DFT results

Compound; Symmetry; Functional; Bulk resistivity times mean free path along the axis where the product is largest [×10⁻¹⁶ Ω m²]
GaZn3Mg; P2_1/m, #11; r2SCAN; 22.5